DFT results

Calculations on orthorhombic SnNiAg$_2$ (Pmmn) (at p = 5 GPa) with PBEsol yield a maximum first-shell bond length around nickel of 2.908 Å and a volume change of -3.629 %.

With PBE, we obtain for orthorhombic NiPdPtFe (Pmm2) (+3.6% isotropic strain within the (001) plane) a maximum first-shell bond length around nickel of 2.772 Å and a strain component in the direction normal to (001) of -4.385 %.

Calculations on Ni2InSb (Immm) (at 4 GPa) with PBE yield a maximum first-shell bond length around nickel of 3.170 Å and a volume change of -3.630 %.

Calculations on orthorhombic Ni$_3$Pd$_2$RuFe$_2$ (Pmm2) with PBE yield a maximum first-shell bond length around nickel of 2.664 Å.

With PBE, we obtain for monoclinic NiPdGe$_2$ (P2$_1$/c) (+1.5% isotropic strain within the (001) plane) a maximum first-shell bond length around nickel of 2.961 Å and a strain component in the direction normal to (001) of -1.807 %.

Calculations on orthorhombic BiGaNi$_2$ (Pmn2$_1$) (-1.6% isotropic strain within the (001) plane) with PBE yield a maximum first-shell bond length around nickel of 3.033 Å and a strain component in the direction normal to (001) of 2.376 %.

With PBEsol, we obtain for orthorhombic Ni$_5$Pt$_4$Fe$_3$ (Amm2) (+1.5% isotropic strain within the (010) plane) a maximum first-shell bond length around nickel of 2.808 Å and a strain component in the direction normal to (010) of -1.215 %.

With PBE, we obtain for Co3Ni2Si10 (C2/m) (+1.2% biaxial strain in the (001) plane) a maximum first-shell bond length around nickel of 2.371 Å and a strain component in the direction normal to (001) of -1.150 %.

Calculations on Ni3Zn3Sn2 (Pmm2) (+2% uniaxial strain along [001]) with PBE yield a maximum first-shell bond length around nickel of 3.317 Å and a mean ε$_{trans}$ of -0.713 %.

With r2SCAN, we obtain for Ni3B (Pnma) a maximum first-shell bond length around nickel of 2.029 Å.

Calculations on monoclinic Ni$_2$NbSc (Pm) (+3% strain applied along the [001] axis) with PBE yield a maximum first-shell bond length around nickel of 3.062 Å and a mean ε$_{trans}$ of -1.155 %.

Calculations on orthorhombic NiGe (+0.75% isotropic strain within the (001) plane) with PBE yield a maximum first-shell bond length around nickel of 2.817 Å and a strain component in the direction normal to (001) of -0.832 %.

With r2SCAN, we obtain for monoclinic NiPd$_3$Pt$_4$Si$_8$ (Pm) (+3% isotropic strain within the (001) plane) a maximum first-shell bond length around nickel of 3.004 Å and a strain component in the direction normal to (001) of -2.529 %.

With r2SCAN, we obtain for orthorhombic Ni$_3$CoSi$_8$ (Pmmm) a maximum first-shell bond length around nickel of 2.336 Å.

With PBE, we obtain for monoclinic NiCo$_2$Fe (C2/m) (+1.5% strain applied along the [010] axis) a maximum first-shell bond length around nickel of 2.533 Å and a mean ε$_{trans}$ of -0.498 %.

Calculations on Ti2Ni2GeSi (P21/m) (-0.5% biaxial strain in the (010) plane) with r2SCAN yield a maximum first-shell bond length around nickel of 2.964 Å and a strain component in the direction normal to (010) of 0.469 %.